{"formula": "the reaction CH3CH(CH3)OH* → CH3CH(CH2)OH* + H* on Ir(111) precovered with 3.1 acac per nm²", "case": "1.61 nm² cell, acac: acetylacetonate", "xc": "optB88-vdW//rev-vdW-DF2", "remark": "the same calculation in rev-vdW-DF2 missed its lab check on clean surfaces' barriers; the layer has a lower arrangement that the search missed; the layer rearranges into a higher form than its reference, and a lower one may exist; the search may have missed a lower arrangement of the layer", "barrier height from the adsorbed reactant to the transition state [eV]": 1.47, "transition-state energy referenced to the vapour-phase reactant [eV]": 0.92}
{"formula": "H2O2* → OOH* + H* on Mo(110) already carrying 8.9 × 10¹⁴ Cl adatoms/cm²", "case": "in-plane cell area 1.12 nm²", "xc": "rev-vdW-DF2", "remark": "this method missed its lab check on clean surfaces' barriers; an adsorbed state may be short-lived; only a state on top of the layer, and a chemisorbed one may have been missed; only an estimate, as no saddle converged; a reactant or product has no intact minimum", "barrier height from the adsorbed reactant to the transition state [eV]": 0.94}
{"formula": "decomposition of adsorbed Zn(C2H5)2 to adsorbed Zn(C2H5) and adsorbed C2H5 on Ru(0001) with 9.8 preadsorbed O atoms per nm²", "case": "in-plane cell area 1.02 nm²", "xc": "rev-vdW-DF2", "remark": "this method missed its lab check on clean surfaces' barriers; it may split as it lands", "barrier height from the adsorbed reactant to the transition state [eV]": 0.03}
{"formula": "reaction Rh(MeCp)(chd)* → Rh(chd)* + (MeCp)* on Rh(211) precovered with 11.2 H per nm²", "case": "1.78 nm² cell, chd: 1,3-cyclohexadiene", "xc": "r2SCAN+rVV10//rev-vdW-DF2", "remark": "the same calculation in rev-vdW-DF2 missed its lab check on clean surfaces' barriers; an adsorbate's ring lies on the surface, and has nearly left its metal; the slab's lower magnetic state isn't used", "barrier height from the adsorbed reactant to the transition state [eV]": 0.29}